Calculated properties

compound, case, theory, remark, reaction energy of the ligand's uptake [eV]
amorphous ZrF₄ (a-ZrF₄), "reaction ZrI3* + F* + SiI4(g) → ZrI4* + SiFI3(g) at a top Zr atom (originally bonded to 6 F), 1.39 nm² surface cell", r2SCAN+rVV10, not checked against measurements; one site of one small amorphous model, 0.38
"surface-fluorinated α-Al₂O₃(0001), 10.2 F nm⁻²", "reaction Al(SCH3)2* + F* + CH3SH(g) → Al(SCH3)3* + HF(g) at a top Al atom (originally bonded to 3 F and 3 O), rebuilt surface structure, A_cell = 1.37 nm²", r2SCAN+rVV10, "not checked against measurements; a state may be metastable; the surface has many rebuilt forms, and lower ones may exist", 0.69
α-AlF3(11-20), "reaction AlI2* + F* + SiI4(g) → AlI3* + SiFI3(g) at a top Al atom (originally bonded to 5 F), 1.39 nm² cell", rev-vdW-DF2//r2SCAN+rVV10, not checked against measurements; a state may be metastable, 0.75
ScF₃(100) (5-fold-coordinated site), "reaction Sc(CH3COO)* + F* + CH3COOH(g) → Sc(CH3COO)2* + HF(g) at a top Sc atom (originally bonded to 5 F), 1.62 nm² surface cell", rev-vdW-DF2//r2SCAN+rVV10, not checked against measurements; a state may be metastable; includes a rearrangement of the surface, -0.04
GaF₃(011̄2) (6-fold coordinated site), "reaction Ga(C2H5)* + F* + Zn(C2H5)2(g) → Ga(C2H5)2* + ZnF(C2H5)(g) at a top Ga atom (originally bonded to 6 F), 2.01 nm² surface cell", rev-vdW-DF2//r2SCAN+rVV10, not checked against measurements; a state may be metastable, 0.93
F-terminated m-ZrO₂(1̄11) (18.0 F nm⁻²), "reaction Zr(OCH3)2* + F* + CH3OH(g) → Zr(OCH3)3* + HF(g) at a top Zr atom (originally bonded to 6 F; already out on the surface, 6.4 Å from its lattice site), rebuilt surface structure, A_cell = 1.33 nm²", r2SCAN+rVV10, "not checked against measurements; includes a rearrangement of the surface; the surface has many rebuilt forms, and lower ones may exist; the surface is metastable, as it has a lower form", 0.26